Simulation summary

| Crystal | Symmetry | Method | Remark | Result | lab value |
|---|---|---|---|---|---|
| Ti4O7 | C2/m | r2SCAN+U | - | largest local moment 0.49 Bohr magnetons; magnetisation μ0M 0.00 T | - |
| LiNiH | #123 | r²SCAN | the magnetic order is undecided | largest local moment 0.10 Bohr magnetons; magnetisation μ0M 0.04 T; abs((N_↑ − N_↓)/(N_↑ + N_↓)) at EF 10 %; energy by which FM order is favored over the best competing order -1.4 meV per magnetic atom | - |
| Nb4FeBe | #124 | r²SCAN | - | largest local moment 2.09 Bohr magnetons; magnetisation μ0M 0.00 T; abs((N_↑ − N_↓)/(N_↑ + N_↓)) at EF 0.0 %; energy by which FM order is favored over the best competing order -28.3 meV per magnetic atom | - |
| triiron aluminide | #225 | r²SCAN | - | largest local moment 2.64 Bohr magnetons; magnetisation μ0M 1.79 T; abs((N_↑ − N_↓)/(N_↑ + N_↓)) at EF 71 %; energy by which FM order is favored over the best competing order 121 meV per magnetic atom | ordered moment 2.14 μB (for Fe, Fe I site), saturation magnetisation 1.4 T |
| Pa2O3N | #115 | GGA-PBE | - | largest local moment 0.35 Bohr magnetons; magnetisation μ0M 0.14 T; abs((N_↑ − N_↓)/(N_↑ + N_↓)) at EF 53 %; energy by which FM order is favored over the best competing order 9 meV per magnetic atom | - |
| kappa-Co3AlC | - | r²SCAN | - | largest local moment 0.99 Bohr magnetons; magnetisation μ0M 0.65 T; abs((N_↑ − N_↓)/(N_↑ + N_↓)) at EF 5 %; energy by which FM order is favored over the best competing order 19 meV per magnetic atom | - |
| Mn5C2 | #15 | r²SCAN | - | largest local moment 3.01 Bohr magnetons; magnetisation μ0M 0.20 T; abs((N_↑ − N_↓)/(N_↑ + N_↓)) at EF 13 %; energy by which FM order is favored over the best competing order -97 meV per magnetic atom | - |
| CsNb9S18 | P-6m2 | r²SCAN | the magnetic order is undecided | largest local moment 0.44 Bohr magnetons; magnetisation μ0M 0.03 T; energy by which FM order is favored over the best competing order -1 meV per magnetic atom | - |